Simulation summary

Ge3HfO8 (space group P2/m) was studied in PBEsol, where its hole mass (harmonic mean over directions) equals 1.536 m_e.
Within PBEsol, YSc4In2N7 (space group R3m) (-3% biaxial strain in the (11-20) plane, other dimensions held) is found to have a hole mass (harmonic mean over directions) of 0.389 m_e, an energy relative to the unstrained cell of 35.56 meV/atom and a mean in-plane stress, positive in tension of -16.61 GPa.
Within PBEsol, orthorhombic Ta3N5 (-2% biaxial strain in the (001) plane) is found to have a hole mass (harmonic mean over directions) of 0.501 m_e, an energy relative to the unstrained cell of 16.96 meV/atom and a mean in-plane stress, positive in tension of -10.68 GPa.
BaPbSn2O6 (space group Imm2) was studied in TASK, where its hole mass (harmonic mean over directions) equals 2.549 m_e.
ordered Sn0.1Si0.4Ge0.5 (space group I-4) (-1.6% uniaxial strain along [001]) was studied in GFN1-xTB (tight binding) (remark: doubtful: the gap is so narrow that the bands may be inverted), where its hole mass (harmonic mean over directions) equals 0.221 m_e.
Cs2AgInCl6 double perovskite (space group Fm-3m) (-2% uniaxial strain along [111]) was studied in PBEsol (remark: doubtful), where its hole mass (harmonic mean over directions) equals 0.611 m_e.
Within LDA, ScAlO3 (space group C2/m) (remark: doubtful) is found to have a hole mass (harmonic mean over directions) of 2.123 m_e.
Ca2NF (space group P-3m1) was studied in PBE+D3(BJ) (remark: doubtful), where its hole mass (harmonic mean over directions) equals 1.284 m_e.